Simulation summary

Mn2Co3Ge (10-13) surface in P-3m1 by r2SCAN => surface energy 2.27 J/m2
Ba3NF3 (0001) surface in R-3 by r2SCAN+rVV10 => surface energy 0.41 J/m2
Tl4SeCl2 (1 0 1) surface in I-42d by r2SCAN+rVV10 => surface energy 0.26 J/m2
LiCdTeBr (1 3 0) surface in Pmn21 by r2SCAN => surface energy 0.17 J/m2
NbCoCuIn in F-43m, (111) surface by r2SCAN => surface energy 1.93 J/m2
Co2WN3 (3 1 0) surface in Cmc21 by r2SCAN => surface energy 1.33 J/m2
marcasite-type OsAs2 (0 1 0) surface by r2SCAN+rVV10 => surface energy 1.93 J/m2
Be2SnSiAs4 in I-4, (102) surface by r2SCAN => surface energy 0.92 J/m2